Calculated properties

compound  space group  system  theory  remark  result
non-crystalline In–Ga–Zn oxide with [In]:[Ga]:[Zn] = 1:3:6  -  Ga atom (bonded to 4 O; 2.81 Å from the defect) at an O vacancy with one H 2.5 Å away (charge -1; as H on metal; the missing O was bonded to 1 Ga and 2 Zn; the metals nearest to the vacant site are Zn at 1.3 Å, Ga at 1.7 Å, Ga at 2.8 Å, Zn at 2.9 Å and Zn at 3.4 Å)  HSE06 on r2SCAN geometries  such values missed their lab check; a learned potential made the glass; metals trap two of the electrons, and in HSE06 such forms are almost never as stable as charge +1  ⁷¹Ga QCC (C_Q) 11.5 MHz
In2O3(111) (bixbyite, Ia-3, fluorinated surface, 3.4 F/nm²)  -  ligand transfer F* + HBr → Br* + HF, which hands Br to a top In atom (originally bonded to 3 O and 3 F), cell area 1.78 nm²  transition-state theory on r2SCAN+rVV10  this method missed its lab check on barriers; a barrierless path may exist  lg(r/s⁻¹) per free surface site at 150 °C, starting from the gas at a pressure of 1 Torr 0.4; lg(r/s⁻¹) per free surface site at 250 °C, starting from the gas at a pressure of 1 Torr 0.8; lg(r/s⁻¹) per free surface site at 350 °C, starting from the gas at a pressure of 1 Torr 1.0
hydroxylated α-Al2O3(0001), with 15.3 bridging OH per nm²  -  reaction O-Co(C5H5)* + H2O → O-Co(OH)* + CpH (co-reactant's ligand exchange; following O-H* + CoCp2 → O-Co(C5H5)* + CpH; the grafted Co is bonded to one O and two OH of the surface), 1.37 nm² cell  ωB97M-V//r2SCAN+rVV10  not checked against measurements; the reference surface isn't in its lowest form; the reference surface relaxed to a lower form; the surface rearranged as it relaxed  adsorption energy of the reactant before it reacts (negative values mean binding) -0.64 eV; ΔE_rxn from the separated reactants to the separated products 0.90 eV; energy of the adsorbed products relative to the separated reactants, before desorption 0.46 eV; ΔE_des of the gaseous product 0.44 eV
Al2O3 on In0.5Ga0.5As(110)  -  As atom (bonded to 1 Si at 2.34 Å, 1 Ga at 2.53 Å and 1 In at 2.72 Å; bonded to the added Si; 0.6 Å into the In0.5Ga0.5As from the interface) at a Ga dangling bond (backed by three As) with Si in place of the Ga (charge +2; 1.4 Å into the In0.5Ga0.5As from the interface) in a stack  r2SCAN ΔSCF on HSE06 geometries  atoms' shifts narrowly missed their lab check; one small model of the interface; the alloy is an ordered stand-in  defect-induced shift in the As 3d binding energy of the same atom 0.98 eV
amorphous indium-zinc oxide (1:2 In:Zn)  -  O atom (neighbours Zn at 1.97 Å (which has 4 O), Zn at 1.97 Å (5 O), In at 2.16 Å (5 O), In at 2.21 Å (5 O); 3.61 Å from the defect) at an O vacancy (charge +2; the missing O was bonded to 2 In and 2 Zn; nearest metals Zn at 2.1 Å, Zn at 2.3 Å, In at 2.4 Å, In at 2.4 Å and Zn at 2.8 Å), 1 eV line broadening, absolute energy scale set by the measured peak of ZnO  r2SCAN with a full core hole  such values missed their lab check; a learned potential made the glass; includes a lasting rearrangement of the glass  photon energy at which the O K-edge absorption cross section first reaches 0.25 Mb 531.77 eV; centre of gravity of the oxygen K-edge X-ray absorption spectrum over 528–548 eV 538.33 eV; O K-edge XAS peak position (1st of 2 peaks) 535.6 eV; photon energy of O K-edge absorption peak 2 of 2 541.5 eV
cubic Y2O3  Ia-3, no. 206  complex formed by Y-site Ge and Y-site Al, charge 0, spin 1/2, on the Y site with 6 O at a mean 2.28 Å and the Y site with 6 O at a mean 2.28 Å, about C1 symmetry, nucleus: O with 1 Ge at 1.82 Å and 2 Y at 2.25 to 2.32 Å, 1.82 Å from the atom with the most spin  r2SCAN on HSE06 geometries  this charge is never the stable one  C_Q(¹⁷O) -5.28 MHz; net unpaired spin inside the atomic Voronoi polyhedron 0.088 electrons
first transition state for acid hydrolysis with H3O⁺ of the Si-O bond between Si(OSiH3)(OH)2 and OH in a SiO2 cluster model, in water  -  3 further explicit waters, etchant at 1 mol/L, associative path; at this point: Si-O forms and H transfer  B3LYP-D4/C-PCM  -  length of the Si–O bond to the leaving group 1.770 Å; modulus of the imaginary frequency ω_i 469 cm-1; silicon–oxygen separation along the forming bond 1.980 Å; bond angle between the attacking and departing groups 177 degrees
amorphous Si4O5N2  -  reaction Si-O + HBr → Si-Br + H-O of one molecule with one Si-O bond, at one 1.61 Å bond picked as typical, with the attacked Si bonded to 3 O and 1 N, and the leaving O to 2 Si at an angle of 149° to the bond, in the product  r2SCAN+rVV10  a learned potential made the glass; the attacked bond doesn't fully break  interatomic distance from the attacked Si center to the leaving-group O 1.80 Å; r(Si_attacked–Br_molecule) 2.54 Å; distance of the transferred hydrogen atom from the molecule's bromine atom 3.70 Å; distance d(O–H) between the leaving and transferred atoms 1.01 Å
amorphous indium-gallium oxide (2:1 In:Ga)  -  random O atom, without defects  r2SCAN with a full core hole  such values missed their lab check; a learned potential made the glass  centre of gravity of the oxygen K-edge absorption spectrum over 528–548 eV, with 1 eV broadening and calibration to the measured peak of ZnO, averaged across the 12 sites with 4 In as bonded neighbours 538.28 eV; centroid of the O K-edge X-ray absorption spectrum from 528 to 548 eV, broadened by 1 eV, aligned to the experimental peak of ZnO and averaged over the 6 O sites coordinated by 1 In and 2 Ga 538.66 eV
rutile GeO2 (P42/mnm) with F on 2.08% of the O sites (1.5×10²¹ cm⁻³)  -  periodic array of neutral dopants, at the undoped r2SCAN lattice, no spin-orbit coupling  HSE06 on r2SCAN geometries  not checked against measurements  E_F − E_CBM of the pure host at equal electron concentration with a homogeneous compensating background charge 1.353 eV
hydroxylated (101) surface of α-cristobalite SiO2, 4.9 OH nm⁻², all single silanols  -  reaction O-Ta(NMe2)4* + OH → O-Ta(NMe2)3(OH)* + NMe2 (ligand's substitution by a radical; following O-H* + Ta(NMe2)5 → O-Ta(NMe2)4* + HNMe2; the grafted Ta is bonded to one O of the surface), surface supercell of 1.63 nm²  HSE06-D3(BJ)//r2SCAN+rVV10  not checked against measurements; a lower path may exist; an electron probably moves on adsorption; the saddle may be that of another motion; the surface has already gained unpaired spins  ΔE‡ (from the adsorbed state) 0.88 eV; overall activation energy, largest rise from any state to a later one, with desorption included 0.92 eV
gaseous c-Si5H10  -  name: cyclopentasilane  G0W0@ωB97X-D3(BJ)//ωB97X-D3(BJ)  -  BE of occupied level 7 (levels counted from the highest, degeneracies grouped) 13.2 eV; BE of occupied level 8 (levels counted from the highest, degeneracies grouped) 15.9 eV; BE of occupied level 9 (levels counted from the highest, degeneracies grouped) 17.7 eV; BE of occupied level 10 (levels counted from the highest, degeneracies grouped) 19.2 eV